Crystal & Symmetry & System & Method & Result \\
\hline
GaCo4Sc5(101) surface & #123 & 9.2 Å slab & HSE & calculated E_g 0.00 eV \\
TiHfTe4 & #10 & Ta replacing Hf, 1/4 substitution & r²SCAN+rVV10 & substitutional energy 1.83 eV \\